Calculated properties

| Formula | Space group | System | Method | Result |
|---|---|---|---|---|
| Cu3Au-type HfRh₃ | - | (110) surface, terminated by half a layer of Rh, with HfRh beneath | r²SCAN | outward relaxation of surface Rh atoms relative to the slab center -0.17 Å |
| Ga4SnO8 | C2/m | (71-1) surface, ending in Ga4SnO8 over Ga4SnO8 | r²SCAN | outward relaxation of surface Sn atoms relative to the slab center -0.24 Å |
| rhombohedral Cu | R-3m | (0001) surface, Cu-terminated, with Cu beneath | r²SCAN | outward relaxation of surface Cu atoms relative to the slab center -0.01 Å |
| CaSb10O10S6 | C2/c | (10-1) surface, ending in Sb over S | r²SCAN | outward relaxation of surface Sb atoms relative to the slab center -0.41 Å |
| orthorhombic PrTe₂Se | Cmcm | (010) surface, terminated by 2 Te, with Pr beneath | r²SCAN+rVV10 | outward relaxation of surface Te atoms relative to the slab center 0.00 Å |
| tetragonal KCr₄O₈ | I4/m | (100) surface, terminated by half a layer of K, with O beneath | r²SCAN | outward relaxation of surface K atoms relative to the slab center -0.41 Å |
| trigonal Cu₂GaCrO₄ | P-3m1 | (01-11) surface, terminated by half a layer of O, with half a layer of CuO, half a layer of Ga, half a layer of CuO, half a layer of O and Cr beneath | r²SCAN+U | outward relaxation of surface O atoms relative to the slab center -0.01 Å |
| MnPO4·H2O | C2/c | (001) surface, ending in half a plane of Mn over O | r²SCAN+U | outward relaxation of surface Mn atoms relative to the slab center -1.19 Å |
| Ag2CuGeS4 | I-4 | (110) surface, ending in half a plane of AgCu over S | r²SCAN | outward relaxation of surface Ag atoms relative to the slab center -0.67 Å; outward relaxation of surface Cu atoms relative to the slab center -0.94 Å |
| Sc2MgZn3 | P-3m1 | (10-10) surface, ending in half a plane of MgZn over ScZn | r²SCAN | outward relaxation of surface Mg atoms relative to the slab center -0.08 Å; outward relaxation of surface Zn atoms relative to the slab center -0.16 Å |
| AgBSe2 | I-42d | (110) surface, ending in Se over AgB | r²SCAN | outward relaxation of surface Se atoms relative to the slab center 0.36 Å |
| orthorhombic PbZrO₃ | Pbam | (011) surface, O-terminated, with O and O beneath | r²SCAN | outward relaxation of surface O atoms relative to the slab center 0.14 Å |